DFT results

* Gd₄GeI₆ [C2/c, #15]: r²SCAN+rVV10 magnetic moment 0.0 μB per atom
* SmPtP [P-6m2]: DFT (r2SCAN) shear modulus 53.4 GPa, Young's modulus 141 GPa, Poisson ratio 0.32, density 10.5 g/cm³, hydrostatic bulk modulus 128 GPa, universal anisotropy index 0.22
* DyCd [Pm-3m, #221]: DFT (r2SCAN) interband ε2 (3 eV) 11, interband ε2 (5 eV) 3.7
* ScPuF₆ [Fm-3m, #225]: hybrid DFT (HSE06) calculated least direct gap 4.00 eV
* MgPuF6 [Fm-3m]: DFT (r2SCAN) formation energy -3.8 eV per atom
* MnIr₄Ga₃ [Pmmm, #47]: DFT (r2SCAN) elastic constant (C44) 72.7 GPa, elastic constant (C55) 111 GPa, elastic constant (C66) 115 GPa
* Sc₃VPt₁₂ [P4/mmm, #123]: DFT (r2SCAN) field gradient Vzz (V) -3.09 ×10²¹ V/m², field gradient's asymmetry (V) 0.00, quadrupole coupling size (V) 3.89 MHz, highest NQR line (V) 0.833 MHz
* Hf4N3S [P63/mmc]: DFT (r2SCAN) reflectance (450 nm) 73 %, reflectance (550 nm) 73 %, reflectance (633 nm) 71 %, reflectance (650 nm) 71 %
* Nb₂V₃Fe [P6₃/mmc, #194]: DFT (r2SCAN) states at the Fermi level 0.74 per eV per atom
* NaTlGeCl₄ [P2₁/m, #11]: r²SCAN+rVV10 formation energy -1.3 eV per atom
* AgCu2AsTe4 [I-42m]: r²SCAN+rVV10 bulk over shear modulus 2.98, longitudinal sound speed 3.61 km/s, transverse sound speed 1.74 km/s, mean sound speed 1.96 km/s, Debye temperature 193 K, minimum lattice thermal conductivity 0.43 W/(m K)
* RhGaGe [F-43m, #216]: DFT (r2SCAN) plasma frequency 7.43 eV, rms Fermi velocity 8.00 ×10⁵ m/s, resistivity times mean free path 7.46 ×10⁻¹⁶ Ω m²